Computed values

When the removal of one surface atom as Zr(g) on initially bare ZrN(100), after replacing 2.4 N per nm² by O (0.84 nm² cell) is calculated with rev-vdW-DF2//r2SCAN+rVV10 (remark: not checked against measurements; an upper bound), the ΔE_removal at the most favorable site found, with any ligands drawn from the surface is 8.15 eV.

When Y on the Al site (Y_Al) in ordered AlSb0.75As0.25 (P-43m) (ordered alloy, elemental reference states for all atomic chemical potentials) is calculated with HSE06 hybrid DFT (remark: a hybrid suits this metal reservoir poorly; not checked against measurements), the defect formation energy at mid-gap is -0.29 eV, the defect charge state q (EF at midgap) is 0.00 e and the ΔEf(q = 0) with the Fermi energy at the VBM is -0.29 eV.

When the reactant complex of the gas-phase protolysis BCl3 + CH3CH2OH → BCl2OCH2CH3 + HCl (singlet) is calculated with ωB97X-D3(BJ), the distance between the B and Cl atoms whose bond is broken in the reaction is 1.82 angstrom, the MBO(B–Cl) for the bond broken during the reaction is 1.18, the distance between the H and O atoms whose bond is broken in the reaction is 0.97 angstrom, the MBO(H–O) for the bond broken during the reaction is 0.91, the separation of the boron and oxygen atoms between which the reaction forms a bond is 1.61 angstrom and the Mayer bond index of the B-O bond that the reaction creates is 0.70.

When an O atom (bonded to 1 Ga and 3 Zn; 3.05 Å from the defect) at an O vacancy holding one H (charge -1; as H on metal; the missing O was bonded to 2 Ga and 1 Zn; nearest metals Zn at 1.8 Å, Ga at 1.9 Å, Ga at 2.1 Å, Zn at 2.7 Å and Ga at 3.4 Å) in amorphous GaZnO_x (Ga/Zn = 1/2) is calculated with r2SCAN meta-GGA (remark: such values missed their lab check; a learned potential made the glass; metals trap two of the electrons, and in HSE06 such forms are almost never as stable as charge +1), the C_Q(¹⁷O) is 2.22 MHz and the EFG asymmetry parameter η is 0.78.

We ran HSE06 + one-dimensional multiphonon theory on In on the Hf site (In_Hf) in polar orthorhombic HfO2 (Pca2_1) (total magnetic moment 0 μB for q = -1 and 1 μB for q = -2) (remark: one charge is never the lowest (negative U); from an extrapolated curve; such values missed their lab check badly, and real capture can be far faster) and found that its direct multiphonon electron capture cross-section at room temperature, charge state -1 is 6.7e-20 cm², its direct multiphonon electron capture cross-section at 150 K, charge state -1 is 2.3e-22 cm², its direct multiphonon electron capture cross-section at 450 K, charge state -1 is 8.9e-19 cm², its nonradiative electron capture coefficient at room temperature, direct multiphonon emission, for a center initially in charge state -1 is 5.7e-13 cm³/s and its local Arrhenius activation energy of the electron-capture cross-section σn at about 300 K, trap charge -1 before capture is 0.19 eV.

When Pd on the Si site (Pd_Si) in 4H-SiC (4H polytype, charge -1, spin 3/2, on the hexagonal site of Si, about C3v symmetry, nucleus: Si with 4 C at 1.83 to 1.90 Å, 3.09 Å from the atom with the most spin, mean of 6 alike) is calculated with PBEsol on HSE06 geometries, the site spin magnetisation (Voronoi-cell integration) is 0.029 electrons.

When S adsorbed on Rh(100) (1.7 S atoms per nm², energetically preferred site) is calculated with r2SCAN+rVV10 on rescaled rev-vdW-DF2 geometries (remark: the same calculation in rev-vdW-DF2 missed its lab check on pure metals), the E_ads(S) vs. H2S(g) − H2(g) (exothermic if < 0) is -3.08 eV.

We ran HSE06 on r2SCAN geometries on an O atom (bonded to 3 Ga at 1.84 to 1.96 Å) in amorphous In-Ga oxide (In:Ga = 1:2) (defect-free, quenched sample 8) (remark: such values missed their lab check; a learned potential made the glass) and found that its C_Q(¹⁷O) is 6.11 MHz.

We ran r2SCAN ΔSCF on the O atom (of those within 4 Å) whose 1s level changes most at an O vacancy holding one H (charge +1) in a-In–Ga–Zn–O with cation ratio In:Ga:Zn = 1:3:2 (remark: not checked against measurements; a learned potential made the glass; without the cell's charged background, about 0.2 eV higher per unit of positive charge; some sites include a lasting rearrangement of the glass) and found that its mean O 1s core-level binding-energy shift over the 3 sites bonded to 1 In, 2 Ga and 1 Zn (relative to the O mean in the defect-free film) is 0.44 eV.

We ran rev-vdW-DF2 on adsorbed MoI on the Si-terminated (110) surface of Mo3Si at a preadsorbed Si coverage of 11.8 atoms nm⁻² (surface cell area 1.35 nm²) (remark: this method missed its lab check on clean surfaces; the surface itself rearranges) and found that its formation energy w.r.t. Mo(s) + HI(g) + H2(g) is -1.48 eV and its ΔE_ads relative to the clean surface (positive = weaker adsorption) is -0.51 eV.

We ran HSE06 hybrid DFT on Mg on the La site (Mg_La) in cubic La2O3 (substitutional site 8a, coordination number 6 with O ligands, mean bond length at the site 2.45 Å) and found that its r_min(Mg–O), charge state q = +2 is 1.99 angstrom, its Mg off-site displacement, q = +2 is 0.73 angstrom, its r_min(Mg–O), charge state q = +1 is 2.07 angstrom, its Mg off-site displacement, q = +1 is 0.54 angstrom, its r_min(Mg–O), charge state q = -1 is 2.12 angstrom and its Mg off-site displacement, q = -1 is 0.34 angstrom.

We ran r2SCAN meta-GGA on the P-Ti pair (P_Si–Ti_Si) in β-Si3N4 (P6_3/m) (charge +1, atom: Ti with 4 N at 1.86 to 1.94 Å, part of the defect) and found that its Ti Bader charge q (ground state) is 2.05 e.